Simulation summary

1. BaAlSiF(100) surface (space group P4/nmm), 12.6 Å slab: r²SCAN+SOC ionization energy 3.23 eV
2. ordered In₀.₇₅Ga₀.₂₅Te(112̄0) surface (space group R3̄m), 4.3 Å slab: hybrid DFT (HSE06) ionization energy 5.58 eV
3. ruthenium selenide RuSe₂ (space group Pa3̄), (001) facet, 6.0 Å slab: AM05 ionization energy 4.67 eV
4. K2S3 (space group Cmc21), (100) surface, 3.6 Å film: DFT-PBEsol ionization energy 4.83 eV
5. MgCN₂(110) surface (space group I4̄2d), 6.3 Å slab: DFT-PBEsol ionization energy 6.50 eV
6. ordered GaSe₀.₅S₀.₅, neutral S_Ga (next to 1 Ga, 2 S and 1 Se) in a sheet, supercell size: 32 atoms: DFT (r2SCAN) (remark: doubtful) ionization energy 5.85 eV
7. Ba-Mg-Bi compound BaMg₂Bi₂ (space group I4/mmm), (101) facet, 4.4 Å slab: DFT-PBEsol ionization energy 3.82 eV
8. B2 KF(110) surface, 11.2 Å slab: LAK ionization energy 5.87 eV; vs experimental value: KF (Fm-3m): ionisation energy = 10.44 eV (photoelectric threshold)
9. Ga₃AlPSb₃(112̄0) surface (space group P3m1), 6.3 Å slab: DFT-PBEsol ionization energy 5.01 eV
10. MgSnSi₂O₆ (space group R3), two-dimensional (2D) nanosheet, layer count 3: rev-vdW-DF2 (remark: doubtful) ionization energy 3.77 eV
11. strontium magnesium zinc silicide SrMgZn₂Si₂ (space group P3̄m1), (112̄0) facet, 8.4 Å slab: hybrid DFT (HSE06) ionization energy 3.47 eV
12. barium bismuth oxide BaBi₂O₆ (space group P3̄1m), (112̄0) facet, 5.6 Å slab: r²SCAN+D4 ionization energy 7.45 eV
13. Al5P4As (space group Cm), (010) surface, 3.9 Å film: DFT-PBEsol ionization energy 5.96 eV
14. ordered PbS₀.₄Se₀.₆(001) surface (space group Immm), 10.6 Å slab: hybrid DFT (HSE06) ionization energy 4.52 eV
15. RhAsTe, (001) film, about 12 Å thick: HISS ionization energy 5.32 eV
16. silver zirconium chloride Ag₂ZrCl₆ (space group R3̄), (0001) facet, 5.8 Å slab: HSE12s ionization energy 8.32 eV
17. sodium lanthanum chloride Na₃LaCl₆ (space group R3̄), (112̄0) facet, 3.5 Å slab: PBEsol+D3(BJ) ionization energy 6.77 eV
18. SiBiTe₃ (space group R3̄), two-dimensional (2D) nanosheet, 1 monolayer: DFT (r2SCAN) ionization energy 5.50 eV
19. NbOBr₂ (space group C2), two-dimensional (2D) nanosheet, 1 monolayer: mTASK ionization energy 5.90 eV
20. SbS₂ (space group C2/m), two-dimensional (2D) nanosheet, layer count 2: rVV10 ionization energy 4.95 eV
21. rubidium barium bromide RbBaBr₃ (space group Pmmn), (100) facet, 9.8 Å slab: DFT-PBEsol ionization energy 5.95 eV
22. Ba-Sr-Zn-Sn compound BaSrZn₂Sn₂ (space group P3̄m1), (112̄0) facet, 9.2 Å slab: DFT (r2SCAN) (remark: doubtful: the cells may differ in a second way, such as a distortion that only some of them made, so their differences needn't come from the stated change) ionization energy 3.21 eV
23. Rb₂K₂OBr₂(100) surface (space group I4/mmm), 10.3 Å slab: MVS ionization energy 2.65 eV
24. K2CdSnS4 (space group I-4), (100) surface, 7.2 Å film: DFT-PBEsol ionization energy 5.81 eV